Calculated properties

When Ag4Se2S [C2/m] is calculated with DFT-r2SCAN, the CIELAB lightness is 65, the a* coordinate in CIELAB color space is -4, the CIELAB b* is 0.00 and the chroma (C*_ab) is 4.